Relaxed structures from a DFT study of these cases:
- an O vacancy with added NH near the interface of monoclinic HfO2(001) on amorphous SiO2
- an O vacancy near the interface of monoclinic HfO2(001) on amorphous SiO2

They can include metastable forms and reference structures, such as a clean host or a free molecule. Learned potentials proposed many of the starting structures, and made any amorphous part.

A periodic cell (HHf50NO177Si39), relaxed in r2SCAN:
268
Lattice="11.4649 0 0 0.1224 11.5557 0 0 0 26.6217" pbc="T T T"
O 0.554 4.087 0.042
O 10.503 1.843 0.099
O 2.884 8.647 0.084
O 7.944 8.84 0.113
O 3.458 11.325 0.087
O 1.178 6.735 0.201
O 6.157 4.174 0.3
O 2.786 2.3 0.504
O 9.659 5.295 0.53
O 0.591 9.315 0.511
O 7.455 0.258 0.621
O 5.465 7.023 0.745
Hf 5.68 11.41 0.697
Hf 3.556 6.786 0.946
Hf 10.001 9.021 0.981
Hf 0.788 2.236 1.22
Hf 7.765 4.495 1.242
Hf 9.128 0.79 1.401
Hf 4.733 3.2 1.387
Hf 2.412 10.101 1.548
Hf 0.142 5.586 1.584
O 3.618 4.906 1.749
Hf 6.828 7.991 1.683
O 1.196 0.317 1.771
O 8.314 2.69 1.805
O 5.864 9.733 1.892
O 10.637 7.357 2.001
O 5.477 1.45 2.36
O 10.136 10.692 2.397
O 0.918 3.775 2.539
O 7.754 6.168 2.462
O 3.295 8.357 2.562
O 10.819 1.75 2.737
O 8.62 8.671 2.724
O 6.301 4.023 2.822
O 1.682 6.276 2.822
O 3.866 10.97 2.772
O 3.548 2.857 3.228
O 10.333 5.118 3.232
O 8.146 0.56 3.283
O 1.254 9.74 3.271
O 5.89 7.58 3.495
Hf 0.216 0.006 3.655
Hf 7.148 2.296 3.69
Hf 2.623 4.622 3.701
Hf 9.499 6.972 3.714
Hf 4.839 9.353 3.749
Hf 3.977 1.058 4.029
Hf 1.777 7.936 4.13
Hf 8.671 10.304 4.1
Hf 10.863 3.355 4.156
Hf 6.322 5.689 4.177
O 1.94 0.791 4.404
O 8.858 3.04 4.505
O 4.325 5.391 4.476
O 6.658 10.03 4.457
O 11.232 7.558 4.564
O 5.869 1.317 5.033
O 10.552 10.553 5.044
O 1.313 3.638 5.098
O 8.226 5.929 5.118
O 3.652 8.25 5.157
O 11.153 1.47 5.337
O 4.375 10.727 5.347
O 6.604 3.782 5.387
O 2.067 6.079 5.418
O 8.953 8.387 5.376
O 3.597 2.045 5.903
O 1.365 8.971 5.922
O 8.282 11.3 5.928
O 10.501 4.381 5.963
O 5.96 6.589 6.056
Hf 1.594 1.736 6.288
Hf 10.853 8.617 6.347
Hf 6.282 10.957 6.3
Hf 8.482 4.054 6.353
Hf 3.929 6.354 6.383
Hf 9.907 0.416 6.713
Hf 5.32 2.748 6.719
Hf 3.109 9.651 6.746
Hf 0.776 5.062 6.791
Hf 7.704 7.344 6.794
O 2.136 11.443 7.037
O 8.971 2.235 7.133
O 4.366 4.53 7.14
O 6.716 9.12 7.1
O 11.318 6.855 7.238
O 10.881 10.274 7.643
O 6.211 1.045 7.657
O 1.652 3.35 7.709
O 8.578 5.648 7.776
O 4.005 7.952 7.766
O 4.781 10.515 7.933
O 0.099 1.288 7.951
O 7.016 3.623 7.998
O 2.446 5.914 8.047
O 9.352 8.19 8.037
O 8.827 0.079 8.522
O 4.277 2.427 8.539
O 2.007 9.295 8.511
O 11.154 4.704 8.628
O 6.668 7.03 8.688
Hf 7.91 1.87 8.91
Hf 5.665 8.802 8.948
Hf 1.085 11.109 8.879
Hf 3.32 4.204 8.983
Hf 10.23 6.511 9.077
Hf 4.702 0.594 9.286
Hf 0.158 2.89 9.377
Hf 7.097 5.202 9.445
Hf 9.379 9.828 9.361
Hf 2.493 7.551 9.461
O 2.704 0.248 9.663
O 7.39 9.532 9.727
O 9.634 2.433 9.875
O 5.091 4.885 9.863
O 0.528 7.095 9.927
O 11.259 10.123 10.205
O 6.589 0.832 10.254
O 2.019 3.171 10.301
O 8.963 5.379 10.416
O 4.428 7.729 10.392
O 0.456 0.985 10.546
O 7.33 3.287 10.54
O 5.133 10.225 10.517
O 2.827 5.593 10.648
O 9.689 7.913 10.731
O 4.312 1.615 11.066
O 2.108 8.831 11.117
O 8.964 10.95 11.139
O 11.249 3.861 11.27
Hf 2.31 1.201 11.529
O 6.709 6.104 11.52
Hf 9.21 3.617 11.603
Hf 4.702 5.905 11.644
Hf 7.056 10.451 11.609
Hf 0.114 8.241 11.72
Hf 6.124 2.185 11.799
Hf 10.748 11.529 11.836
Hf 3.856 9.454 11.907
Hf 1.546 4.585 12.048
O 3.024 11.134 12.349
Hf 8.408 7.015 12.373
O 7.525 8.748 12.369
O 4.999 3.843 12.495
O 1.46 6.864 12.582
O 10.996 9.826 12.711
O 9.632 1.648 12.806
O 2.529 2.878 12.84
O 7.205 0.658 12.885
O 4.01 7.691 13
O 0.69 0.652 13.146
O 7.599 3.065 13.052
O 9.352 4.919 13.111
O 5.456 10.49 13.097
O 10.476 7.061 13.182
O 3.281 5.376 13.288
Si 3.984 3.083 13.548
O 4.769 1.576 13.591
Si 2.716 6.872 13.603
Si 8.24 1.699 13.657
O 0.472 4.774 13.682
Si 10.583 5.577 13.957
Si 5.02 0.036 14.246
O 8.044 6.907 14.347
O 1.597 9.825 14.265
Si 0.826 11.289 14.468
O 3.848 3.455 15.064
O 2.301 7.409 15.071
O 3.912 11.022 15.085
O 10.779 11.02 15.052
O 8.186 1.682 15.281
O 6.119 0.257 15.397
Si 1.602 8.796 15.536
O 8.946 9.093 15.526
O 10.394 5.401 15.566
O 1.512 0.423 15.713
Si 8.164 7.668 15.745
O 11.509 8.621 15.918
Si 10.336 9.755 15.981
Si 6.863 1.405 16.241
Si 2.888 11.129 16.315
O 5.983 2.767 16.433
O 6.707 7.901 16.364
Si 4.58 3.621 16.487
O 4.715 5.204 16.689
O 2.405 9.613 16.698
O 8.916 6.872 16.984
Si 10.184 5.885 17.09
O 3.521 2.994 17.527
O 10.218 10.291 17.486
O 3.412 0.336 17.57
O 11.489 6.642 17.641
O 4.519 7.73 17.616
O 7.182 0.797 17.707
Si 6.016 8.328 17.749
O 6.282 9.918 17.845
O 2.527 6.066 17.922
Si 4.157 6.138 17.939
O 9.907 4.734 18.277
Si 3.077 1.712 18.374
O 1.495 1.716 18.692
Si 1.194 6.389 18.726
Si 7.01 11.078 18.7
Si 10.05 10.566 19.053
O 6.632 7.716 19.153
N 4.831 5.574 19.323
O 10.734 0.36 19.421
H 7.982 5.403 19.397
O 8.453 10.679 19.352
O 3.968 1.732 19.706
Si 10.737 4.375 19.674
O 0.682 5.148 19.651
O 1.34 7.695 19.653
Si 0.375 1.455 19.832
O 10.742 9.369 19.907
O 5.939 11.376 19.874
O 10.987 2.821 19.969
Si 5.97 6.479 19.988
O 7.501 5.543 20.233
Si 0.725 8.91 20.491
O 1.808 10.128 20.45
Si 4.811 0.779 20.685
O 9.831 4.876 20.943
O 1.164 1.002 21.196
O 5.839 1.699 21.523
Si 8.392 5.013 21.612
O 5.684 6.809 21.563
Si 2.185 11.241 21.582
O 3.791 11.547 21.562
O 5.233 4.188 22
O 0.539 8.481 22.049
O 7.742 3.606 22.092
Si 6.24 2.989 22.373
Si 5.074 5.696 22.572
O 8.288 6.19 22.704
O 1.704 10.614 23.022
O 3.577 5.863 23.092
Si 0.741 9.332 23.408
O 6.09 2.481 23.911
O 6.013 5.785 23.898
Si 7.377 6.601 24.024
O 10.769 9.808 23.956
O 10.127 0.702 24.329
O 1.715 4.702 24.333
O 7.1 8.163 24.269
O 11.257 2.983 24.407
Si 3.231 5.19 24.54
O 8.275 10.409 24.501
O 3.55 1.43 24.583
O 1.336 8.403 24.59
O 10.712 5.494 24.75
Si 9.804 10.766 24.805
Si 4.822 2.437 24.901
O 4.142 3.892 24.905
Si 0.35 4.361 25.055
Si 11.102 1.61 25.201
O 8.158 6.022 25.321
Si 7.269 9.417 25.306
O 1.136 1.06 25.657
O 3.457 6.223 25.703
O 5.938 10.201 25.726
Si 9.703 6.214 25.783
Si 2.769 1.093 25.97
O 10.15 7.726 26.002
Si 1.383 8.219 26.19
O 5.227 1.841 26.372
O 9.975 10.769 26.423

A periodic cell (HHf50NO177Si39, charge +1, net moment 1 μB), relaxed in r2SCAN:
268
Lattice="11.4649 0 0 0.1224 11.5557 0 0 0 26.6217" pbc="T T T"
O 0.54 4.088 0.045
O 10.497 1.84 0.103
O 2.88 8.649 0.08
O 7.936 8.839 0.106
O 3.454 11.329 0.09
O 1.178 6.731 0.197
O 6.16 4.183 0.304
O 2.778 2.308 0.502
O 9.639 5.3 0.517
O 0.586 9.312 0.515
O 7.448 0.254 0.625
O 5.466 7.031 0.725
Hf 5.671 11.412 0.718
Hf 3.56 6.792 0.938
Hf 9.996 9.023 0.985
Hf 0.782 2.235 1.227
Hf 7.765 4.489 1.257
Hf 9.121 0.789 1.407
Hf 4.734 3.207 1.401
Hf 0.138 5.587 1.589
Hf 2.408 10.101 1.55
O 3.617 4.915 1.747
Hf 6.825 7.988 1.685
O 1.195 0.318 1.773
O 8.309 2.684 1.814
O 5.865 9.73 1.895
O 10.629 7.353 1.997
O 5.473 1.449 2.365
O 10.132 10.689 2.397
O 0.913 3.775 2.543
O 7.747 6.166 2.467
O 3.292 8.352 2.557
O 10.815 1.748 2.742
O 8.616 8.669 2.724
O 6.295 4.018 2.828
O 1.67 6.274 2.826
O 3.867 10.97 2.769
O 3.545 2.86 3.229
O 10.322 5.114 3.226
O 8.141 0.556 3.287
O 1.253 9.74 3.272
O 5.879 7.575 3.49
Hf 0.213 0.005 3.659
Hf 7.146 2.292 3.699
Hf 2.617 4.624 3.705
Hf 9.495 6.97 3.716
Hf 4.836 9.351 3.752
Hf 3.971 1.058 4.034
Hf 1.773 7.935 4.131
Hf 8.667 10.301 4.104
Hf 10.859 3.355 4.16
Hf 6.317 5.688 4.183
O 1.938 0.789 4.409
O 8.855 3.038 4.511
O 4.321 5.388 4.481
O 6.654 10.025 4.462
O 11.227 7.559 4.564
O 5.864 1.315 5.038
O 10.549 10.553 5.047
O 1.31 3.639 5.102
O 8.223 5.93 5.122
O 3.647 8.25 5.157
O 11.151 1.471 5.341
O 4.37 10.727 5.348
O 6.601 3.781 5.393
O 2.063 6.08 5.42
O 8.949 8.388 5.377
O 3.594 2.048 5.907
O 1.362 8.974 5.922
O 8.278 11.3 5.931
O 10.497 4.385 5.964
O 5.956 6.593 6.057
Hf 1.591 1.738 6.292
Hf 10.851 8.62 6.347
Hf 6.278 10.96 6.303
Hf 8.479 4.056 6.357
Hf 3.926 6.355 6.385
Hf 9.904 0.418 6.714
Hf 5.315 2.749 6.724
Hf 3.105 9.653 6.746
Hf 0.773 5.063 6.793
Hf 7.701 7.346 6.796
O 2.137 11.447 7.046
O 8.97 2.237 7.137
O 4.362 4.531 7.146
O 6.714 9.122 7.105
O 11.316 6.856 7.24
O 10.879 10.276 7.647
O 6.209 1.047 7.663
O 1.65 3.352 7.718
O 8.575 5.649 7.782
O 4.001 7.955 7.769
O 4.778 10.519 7.937
O 0.098 1.29 7.957
O 7.013 3.625 8.003
O 9.349 8.192 8.039
O 2.442 5.917 8.05
O 8.824 0.082 8.525
O 4.273 2.427 8.549
O 2.002 9.296 8.511
O 11.15 4.706 8.632
O 6.662 7.031 8.689
Hf 7.908 1.872 8.91
Hf 5.662 8.805 8.947
Hf 1.085 11.111 8.883
Hf 3.315 4.205 8.984
Hf 10.23 6.513 9.074
Hf 4.701 0.594 9.292
Hf 0.159 2.891 9.38
Hf 7.094 5.204 9.443
Hf 9.376 9.832 9.358
Hf 2.487 7.554 9.457
O 2.704 0.243 9.681
O 7.389 9.53 9.732
O 9.635 2.438 9.879
O 5.086 4.89 9.863
O 0.524 7.102 9.93
O 11.256 10.122 10.21
O 6.589 0.835 10.259
O 2.019 3.17 10.317
O 8.958 5.391 10.429
O 4.42 7.73 10.396
O 7.33 3.291 10.546
O 5.133 10.227 10.521
O 0.457 0.988 10.552
O 2.818 5.596 10.652
O 9.686 7.917 10.736
O 4.314 1.611 11.086
O 2.102 8.843 11.117
O 8.962 10.951 11.143
O 11.249 3.869 11.278
Hf 2.309 1.206 11.537
O 6.704 6.111 11.515
Hf 9.211 3.618 11.602
Hf 4.699 5.919 11.631
Hf 7.057 10.446 11.61
Hf 0.11 8.253 11.717
Hf 6.129 2.189 11.798
Hf 10.746 11.531 11.832
Hf 3.845 9.468 11.905
Hf 1.545 4.588 12.051
Hf 8.413 7.01 12.341
O 7.529 8.743 12.376
O 3.025 11.146 12.377
O 5.003 3.849 12.49
O 1.453 6.881 12.588
O 11.002 9.835 12.725
O 9.633 1.649 12.803
O 7.202 0.656 12.892
O 2.531 2.886 12.867
O 4.002 7.72 13.014
O 7.598 3.064 13.064
O 9.355 4.915 13.115
O 5.457 10.493 13.1
O 0.685 0.664 13.154
O 10.471 7.065 13.188
O 3.284 5.395 13.287
Si 3.995 3.097 13.546
O 4.768 1.589 13.63
Si 2.713 6.888 13.598
Si 8.244 1.695 13.651
O 0.479 4.787 13.698
Si 10.581 5.58 13.954
Si 5.021 0.035 14.248
O 8.043 6.885 14.332
O 1.594 9.829 14.274
Si 0.822 11.295 14.467
O 3.909 3.539 15.059
O 2.3 7.405 15.086
O 3.924 11.009 15.101
O 10.78 11.03 15.069
O 8.203 1.661 15.281
O 6.122 0.236 15.409
Si 1.592 8.797 15.534
O 8.935 9.1 15.5
O 10.379 5.397 15.573
O 1.516 0.421 15.719
Si 8.169 7.67 15.703
O 11.5 8.622 15.928
Si 10.325 9.758 15.973
Si 6.893 1.371 16.237
O 6.691 7.889 16.316
Si 2.886 11.119 16.315
O 6.018 2.741 16.457
Si 4.623 3.576 16.486
O 2.404 9.6 16.704
O 4.817 5.171 16.78
O 8.913 6.903 16.976
Si 10.17 5.9 17.083
O 3.539 2.985 17.515
O 10.169 10.269 17.486
O 3.408 0.323 17.58
O 11.506 6.623 17.627
O 7.208 0.772 17.711
O 4.543 7.722 17.67
Si 6.061 8.318 17.714
Si 4.131 6.157 17.879
O 6.325 9.883 17.887
O 2.545 6.038 18.007
O 9.864 4.791 18.322
Si 3.084 1.703 18.371
O 1.505 1.742 18.691
Si 7.033 11.077 18.724
Si 1.164 6.395 18.75
O 6.714 7.604 19.068
Si 10.054 10.56 19.052
N 4.916 5.48 19.253
O 10.753 0.35 19.394
H 8.119 5.39 19.41
O 8.463 10.68 19.395
O 3.985 1.744 19.698
Si 10.729 4.37 19.685
O 0.674 5.145 19.663
O 1.349 7.699 19.659
Si 0.379 1.453 19.819
O 10.971 2.813 19.94
O 10.751 9.361 19.9
O 5.932 11.367 19.87
Si 6.118 6.423 19.97
O 7.542 5.459 20.204
O 1.815 10.133 20.449
Si 0.73 8.92 20.501
Si 4.812 0.779 20.684
O 9.854 4.863 20.981
O 1.162 1.008 21.186
O 5.565 6.753 21.44
O 5.857 1.692 21.511
O 3.665 0.002 21.558
Si 2.18 11.248 21.587
Si 8.425 4.975 21.663
O 5.273 4.181 21.965
O 7.763 3.582 22.127
O 0.544 8.482 22.051
Si 6.251 2.963 22.388
Si 5.05 5.667 22.564
O 8.252 6.219 22.658
O 1.695 10.62 23.02
O 3.554 5.827 23.063
Si 0.732 9.338 23.416
O 6.006 5.838 23.847
O 6.083 2.471 23.916
O 10.754 9.809 23.941
Si 7.377 6.641 24.015
O 7.091 8.194 24.249
O 10.126 0.703 24.326
O 1.706 4.689 24.334
O 11.243 2.983 24.409
Si 3.215 5.184 24.54
O 8.266 10.426 24.499
O 3.543 1.435 24.588
O 1.329 8.409 24.591
O 10.707 5.496 24.74
Si 9.797 10.77 24.805
Si 4.814 2.436 24.914
O 4.157 3.902 24.872
Si 0.337 4.358 25.061
Si 11.095 1.609 25.206
O 8.162 6.032 25.279
Si 7.26 9.439 25.314
O 1.131 1.058 25.654
O 3.458 6.234 25.68
O 5.925 10.214 25.728
Si 9.7 6.22 25.777
Si 2.761 1.095 25.977
O 10.146 7.731 25.995
Si 1.377 8.219 26.194
O 5.223 1.852 26.381
O 9.972 10.766 26.419

A periodic cell (HHf50NO177Si39, charge +1, net moment 1 μB), relaxed in r2SCAN:
268
Lattice="11.4649 0 0 0.1224 11.5557 0 0 0 26.6217" pbc="T T T"
O 0.547 4.072 0.047
O 10.488 1.834 0.101
O 2.881 8.635 0.099
O 7.938 8.832 0.119
O 3.443 11.307 0.095
O 1.175 6.727 0.21
O 6.132 4.15 0.298
O 2.778 2.28 0.516
O 9.659 5.281 0.55
O 0.587 9.303 0.518
O 7.447 0.243 0.626
Hf 5.674 11.391 0.672
O 5.457 6.993 0.768
Hf 3.544 6.769 0.949
Hf 9.994 9.009 0.975
Hf 0.776 2.225 1.216
Hf 7.746 4.488 1.226
Hf 9.121 0.781 1.396
Hf 4.712 3.18 1.378
Hf 0.134 5.575 1.581
Hf 2.401 10.088 1.554
Hf 6.819 7.985 1.676
O 1.182 0.302 1.781
O 8.296 2.683 1.803
O 3.594 4.886 1.755
O 5.839 9.718 1.89
O 10.632 7.349 2.011
O 5.465 1.441 2.365
O 10.127 10.684 2.407
O 0.907 3.764 2.543
O 7.747 6.157 2.462
O 3.282 8.344 2.578
O 10.806 1.742 2.739
O 8.609 8.664 2.726
O 6.288 4.019 2.818
O 1.668 6.268 2.836
O 3.846 10.957 2.79
O 3.537 2.843 3.24
O 10.331 5.112 3.245
O 8.139 0.553 3.288
O 1.245 9.727 3.294
O 5.89 7.575 3.506
Hf 7.132 2.285 3.672
Hf 2.611 4.607 3.694
Hf 9.489 6.961 3.705
Hf 4.826 9.338 3.747
Hf 0.324 11.548 3.651
Hf 3.966 1.044 4.025
Hf 10.849 3.344 4.146
Hf 1.764 7.921 4.137
Hf 8.661 10.294 4.092
Hf 6.313 5.679 4.163
O 1.928 0.78 4.412
O 8.843 3.034 4.504
O 4.313 5.389 4.473
O 6.645 10.031 4.455
O 11.219 7.553 4.576
O 5.857 1.301 5.038
O 1.297 3.619 5.104
O 8.212 5.915 5.12
O 10.542 10.532 5.058
O 3.641 8.233 5.172
O 11.135 1.454 5.337
O 6.585 3.768 5.384
O 2.051 6.059 5.428
O 8.932 8.373 5.374
O 4.357 10.704 5.364
O 3.586 2.021 5.919
O 8.271 11.282 5.936
O 10.486 4.366 5.972
O 1.361 8.936 5.971
O 5.949 6.567 6.064
Hf 1.581 1.721 6.276
Hf 8.466 4.046 6.338
Hf 10.835 8.607 6.341
Hf 6.272 10.947 6.292
Hf 3.923 6.341 6.367
Hf 9.894 0.407 6.703
Hf 5.315 2.73 6.704
Hf 0.757 5.045 6.78
Hf 7.691 7.332 6.78
Hf 3.107 9.638 6.754
O 2.108 11.415 7.044
O 8.957 2.228 7.132
O 4.344 4.51 7.135
O 6.685 9.099 7.096
O 11.301 6.838 7.245
O 6.204 1.033 7.662
O 1.641 3.34 7.713
O 10.875 10.265 7.663
O 8.561 5.641 7.781
O 3.988 7.93 7.781
O 0.085 1.285 7.949
O 4.769 10.505 7.945
O 6.999 3.618 7.996
O 9.338 8.188 8.023
O 2.43 5.899 8.052
O 8.827 0.083 8.524
O 4.281 2.417 8.55
O 2.032 9.293 8.605
O 11.148 4.696 8.65
O 6.654 7.024 8.705
Hf 7.901 1.866 8.899
Hf 5.656 8.79 8.938
Hf 1.066 11.107 8.873
Hf 3.312 4.173 8.955
Hf 10.216 6.507 9.065
Hf 4.697 0.584 9.28
Hf 9.37 9.825 9.341
Hf 0.142 2.872 9.365
Hf 7.086 5.189 9.431
Hf 2.47 7.491 9.434
O 2.694 0.255 9.647
O 7.379 9.561 9.696
O 9.622 2.432 9.886
O 5.062 4.888 9.867
O 0.497 7.111 9.942
O 11.261 10.092 10.234
O 6.579 0.834 10.258
O 2.024 3.12 10.293
O 8.948 5.381 10.421
O 4.383 7.721 10.426
O 0.444 0.965 10.534
O 7.314 3.289 10.538
O 5.137 10.211 10.521
O 2.775 5.571 10.652
O 9.623 7.941 10.704
O 4.306 1.579 11.092
O 8.96 10.966 11.122
O 2.081 8.758 11.202
O 11.262 3.797 11.303
Hf 2.303 1.154 11.515
O 6.684 6.082 11.534
Hf 9.205 3.631 11.603
Hf 4.69 5.898 11.642
Hf 7.064 10.479 11.579
Hf 11.46 8.342 11.697
Hf 10.597 0.028 11.846
Hf 6.118 2.197 11.794
Hf 1.592 4.487 11.988
Hf 3.95 9.432 11.953
O 7.458 8.747 12.33
O 2.982 11.047 12.289
Hf 8.36 7.03 12.359
O 4.952 3.827 12.517
O 1.519 7.22 12.607
O 10.925 9.893 12.749
O 9.621 1.664 12.828
O 7.194 0.68 12.884
O 2.51 2.831 12.856
O 7.593 3.089 13.049
O 0.699 0.658 13.14
O 9.409 4.931 13.101
O 10.436 7.142 13.14
O 4.1 7.693 13.074
O 5.455 10.49 13.095
O 3.206 5.433 13.238
O 4.754 1.544 13.623
Si 3.969 3.023 13.564
O 0.577 5.076 13.563
Si 8.223 1.722 13.669
Si 2.761 6.939 13.651
Si 10.598 5.675 13.925
Si 5.034 0.012 14.276
O 8.041 6.918 14.328
O 1.583 9.843 14.283
Si 0.826 11.31 14.481
O 3.796 3.466 15.058
O 2.324 7.433 15.123
O 3.926 10.97 15.089
O 10.792 11.057 15.094
O 8.169 1.7 15.288
O 6.141 0.23 15.409
O 10.473 5.435 15.52
O 8.94 9.113 15.49
Si 1.584 8.822 15.558
O 1.552 0.463 15.689
Si 8.186 7.675 15.735
O 11.491 8.633 15.913
Si 10.32 9.773 15.988
Si 6.859 1.399 16.256
Si 2.898 11.144 16.316
O 5.946 2.748 16.402
O 6.73 7.888 16.374
Si 4.559 3.612 16.468
O 4.704 5.204 16.661
O 2.38 9.645 16.722
O 8.976 6.881 16.932
Si 10.233 5.881 17.068
O 3.456 0.373 17.539
O 10.173 10.275 17.497
O 3.526 3.034 17.56
O 0.071 6.66 17.614
O 4.552 7.72 17.641
O 7.169 0.805 17.722
Si 6.063 8.319 17.771
Si 4.148 6.16 17.874
O 6.315 9.906 17.869
O 2.548 6.031 17.985
O 10.008 4.694 18.192
Si 3.086 1.719 18.379
O 1.51 1.692 18.686
Si 1.183 6.397 18.749
Si 7.015 11.086 18.728
Si 10.049 10.569 19.068
O 6.632 7.675 19.157
N 4.912 5.601 19.27
O 10.745 0.359 19.406
O 8.454 10.701 19.384
O 1.364 7.718 19.644
O 3.985 1.763 19.705
Si 10.716 4.384 19.66
H 4.617 4.717 19.664
O 0.67 5.171 19.673
Si 0.375 1.462 19.829
O 11.007 2.829 19.943
O 10.751 9.373 19.913
O 5.921 11.379 19.878
Si 6.15 6.425 20.066
O 7.426 5.483 20.344
Si 0.735 8.921 20.497
O 1.815 10.142 20.456
Si 4.814 0.798 20.7
O 9.827 4.864 20.93
O 1.16 1.014 21.197
O 5.847 1.723 21.515
O 5.545 6.847 21.534
O 3.661 0.021 21.568
Si 8.363 5.016 21.57
Si 2.18 11.256 21.591
O 5.243 4.21 21.963
O 7.769 3.592 22.15
O 0.554 8.483 22.051
Si 6.265 3.01 22.374
Si 5.067 5.712 22.582
O 8.336 6.162 22.743
O 1.698 10.623 23.03
O 3.567 5.831 23.106
Si 0.745 9.332 23.412
O 6.059 2.489 23.904
O 6.021 5.783 23.888
Si 7.406 6.571 24.023
O 10.771 9.793 23.967
O 10.121 0.689 24.331
O 1.703 4.696 24.345
O 7.118 8.136 24.274
O 11.25 2.97 24.409
O 8.272 10.398 24.504
O 3.529 1.414 24.586
Si 3.218 5.173 24.554
O 1.342 8.402 24.596
O 10.699 5.481 24.765
Si 9.801 10.754 24.806
Si 4.803 2.422 24.898
O 4.12 3.875 24.94
Si 0.336 4.349 25.058
Si 11.089 1.6 25.201
Si 7.27 9.393 25.297
O 8.134 6 25.366
O 1.121 1.053 25.677
O 3.452 6.216 25.71
O 5.935 10.176 25.719
Si 9.688 6.195 25.797
Si 2.757 1.077 25.974
O 10.139 7.708 26.015
Si 1.382 8.21 26.193
O 5.213 1.814 26.368
O 9.968 10.76 26.428
